At the hybrid DFT (HSE06) level, silicon substituted for carbon near the interface of SiO2 with the (1-100) face of 4H-SiC (distance to interface 1: 1.9 Å, within 4H-SiC, site coordination: 4 Si) (remark: one site in one model; this method missed its lab check) shows a +1/0 CTL referenced to the 4H-SiC VBM of 0.25 eV, an energy of the 4H-SiC CBM above the +1/0 transition level of 2.88 eV, a (+1/0) charge transition level above the a-SiO2 VBM of 2.41 eV and a separation between the amorphous SiO2 conduction-band edge and the +1/0 trap level, EC − Et of 5.07 eV.